Calculated properties

Q: What does r²SCAN-D4//ωB97X-D3(BJ) give for the gas-phase dissociative ionization e⁻ + SeMe(NiPr2) → SeMe + NiPr2⁺ (rearranged) + 2 e⁻ (remark: not checked against measurements)?
A: The thermochemical threshold at 0 K is 6.48 eV.

Q: What does B2GP-PLYP-D3(BJ)//ωB97X-D3(BJ) give for the gas-phase dissociative electron attachment e⁻ + TeH(NHtBu) → Te(NHtBu) + H⁻ (remark: not checked against measurements)?
A: The thermochemical threshold at 0 K is 1.92 eV.

Task: estimate the PBE0-D3(BJ)//ωB97X-D3(BJ) result for the gas-phase ion-pair formation e⁻ + Ni(Me-amd)2 → Ni(Me-amd)⁺ + Me-amd⁻ + e⁻ (Me-amd: N,N'-dimethylacetamidinato) (remark: not checked against measurements).
Answer: thermochemical threshold at 0 K 8.22 eV

Task: estimate the PBE0-D3(BJ)//ωB97X-D3(BJ) result for the gas-phase dissociative electron attachment e⁻ + YCl2(NMe2) → YCl2⁻ + NMe2 (remark: not checked against measurements).
Answer: thermochemical threshold at 0 K 2.31 eV

Q: What does B2GP-PLYP-D3(BJ)//ωB97X-D3(BJ) give for the gas-phase dissociative electron attachment e⁻ + ScCl2(NEt2) → ScCl2 + NEt2⁻ (remark: not checked against measurements)?
A: The thermochemical threshold at 0 K is 3.48 eV.

Q: What does B2GP-PLYP-D3(BJ)//ωB97X-D3(BJ) give for the gas-phase dissociative electron attachment e⁻ + VEt3(OH) → VEt2(OH)⁻ (rearranged) + C2H5 (remark: not checked against measurements)?
A: The thermochemical threshold at 0 K is 1.34 eV.

Task: estimate the ωB97M-V//ωB97X-D3(BJ) result for the gas-phase dissociative electron attachment e⁻ + P(NH2)(OtBu)2 → P(OtBu)2⁻ + NH2 (remark: not checked against measurements).
Answer: thermochemical threshold at 0 K 3.01 eV

Task: estimate the r²SCAN-D4//ωB97X-D3(BJ) result for the gas-phase dissociative ionization e⁻ + SeH(OSiMe3) → SeH + OSiMe3⁺ (rearranged) + 2 e⁻ (remark: not checked against measurements).
Answer: thermochemical threshold at 0 K 8.65 eV

Q: What does PBE0-D3(BJ)//ωB97X-D3(BJ) give for the gas-phase ion-pair formation e⁻ + Mg(iPr)2 → Mg(iPr)⁻ + iPr⁺ + e⁻ (remark: not checked against measurements)?
A: The thermochemical threshold at 0 K is 8.39 eV.

Task: estimate the ωB97M-V//ωB97X-D3(BJ) result for the gas-phase ion-pair formation e⁻ + P(OH)(OiPr)2 → P(OH)(OiPr)⁺ + OiPr⁻ + e⁻ (remark: not checked against measurements).
Answer: thermochemical threshold at 0 K 8.72 eV

Q: What does CCSD(T)//ωB97X-D3(BJ) give for gas-phase negative ion formation via e⁻ + ReOF4 → ReF4 + O⁻ (remark: not checked against measurements; some of this molecule's thresholds have a large triples correction)?
A: The thermochemical threshold at 0 K is 4.89 eV.

Task: estimate the B2GP-PLYP-D3(BJ)//ωB97X-D3(BJ) result for the gas-phase dissociative ionization e⁻ + YCl2(OSiMe3) → YCl2 + OSiMe3⁺ (rearranged) + 2 e⁻ (remark: not checked against measurements).
Answer: thermochemical threshold at 0 K 11.76 eV